First-principles data

Crystal & Space group & Case & Theory & Remark & Result \\
\hline
Ge & Fd$\bar{3}$m & N on Ge's site at the intrinsic stacking fault on (111), 0 charge state, dopant plus its carrier as at high doping levels, with respect to its bulk site & PBEsol on rescaled r2SCAN geometries (VASP) & not checked against measurements & E$_{site}$ at d = 0.4 Å from the fault center (hexagonal layer) -0.055 eV; E$_{site}$ at d = 2.9 Å from the fault center (hexagonal layer) 0.009 eV \\
Al & Fm$\bar{3}$m & Mo on Al's site at the intrinsic stacking fault on (111), bulk site taken as the zero of energy & r2SCAN (VASP) & not checked against measurements; the reference site may not be converged & E$_{site}$ at d = 1.2 Å from the fault center (hexagonal layer) -0.033 eV; relative energy of the site with local cubic stacking at a distance of 3.5 Å from the middle of the fault 0.056 eV; relative energy of the site with local cubic stacking at a distance of 5.8 Å from the middle of the fault -0.064 eV; relative energy of the site with local cubic stacking at a distance of 10.4 Å from the middle of the fault -0.080 eV \\
SiC & P6$_3$mc & In on Si's site at the triple Shockley stacking fault (5,3) on (0001), 4H host, Zhdanov sequence running toward the Si-terminated surface, -1 charge state, energy zero at its bulk hexagonal site on the polar SF's lower-energy side & r2SCAN (VASP) & not checked against measurements; uncertain by about 0.01 eV from the potential step across the fault & segregation energy E$_{seg}$ (negative if favorable) in locally cubic stacking, 0.9 Å from the fault center on the anion-face side 0.144 eV; E$_{seg}$ (hexagonal stacking, 1.6 Å from the fault midplane toward the cation face) 0.059 eV; segregation energy E$_{seg}$ (negative if favorable) in locally cubic stacking, 3.5 Å from the fault center on the anion-face side 0.215 eV; segregation energy in a cubic-stacked layer 4.1 Å from the fault centre towards the cation face 0.102 eV; segregation energy E$_{seg}$ (negative if favorable) in locally cubic stacking, 13.5 Å from the fault center on the anion-face side 0.286 eV \\
GaP & F$\bar{4}$3m & Sc on Ga's site at the coherent twin boundary on (111), rotational twin, q = 0, referenced to the corresponding bulk site & HSE06 on r2SCAN geometries (VASP) & not checked against measurements & site energy at 1.2 Å from the fault center toward the anion face (hexagonal stacking) -0.043 eV; segregation energy in a cubic-stacked layer 2.0 Å from the fault centre towards the cation face -0.059 eV \\
GaAs & F$\bar{4}$3m & Sb on As's site at the antiphase boundary on (110), after in-plane rigid-body translation from the ideal structure, charge state 0, relative to the same site in the bulk & r2SCAN (VASP) & not checked against measurements; the reference site may not be converged & site energy ΔE with a coordination shell of 1 As and 3 Ga, 1.1 Å from the central plane of the planar defect -0.212 eV; site energy ΔE for 4-fold Ga coordination, 3.0 Å from the central plane of the planar defect 0.041 eV; site energy ΔE for 4-fold Ga coordination, 5.0 Å from the central plane of the planar defect -0.009 eV; site energy ΔE for 4-fold Ga coordination, 7.0 Å from the central plane of the planar defect 0.036 eV \\
Si & P6$_3$/mmc & Sb on Si's site at the I3 (T2) stacking fault on (0001), q = +1, with respect to the same defect in the bulk & PBEsol on rescaled r2SCAN geometries (VASP) & not checked against measurements & E$_{site}$ at d = 1.2 Å from the fault center (hexagonal layer) -0.008 eV; relative energy of the site with local cubic stacking at a distance of 2.0 Å from the middle of the fault 0.034 eV \\
Ru & Fm-3m & Cd on Ru's site at the intrinsic stacking fault on (111), relative to its site in the bulk & r2SCAN (VASP) & not checked against measurements; the reference site may not be converged & E$_{site}$ at d = 1.1 Å from the fault center (hexagonal layer) 0.738 eV; relative energy of the site with local cubic stacking at a distance of 3.2 Å from the middle of the fault 0.163 eV; relative energy of the site with local cubic stacking at a distance of 5.4 Å from the middle of the fault -0.099 eV; relative energy of the site with local cubic stacking at a distance of 9.8 Å from the middle of the fault -0.045 eV \\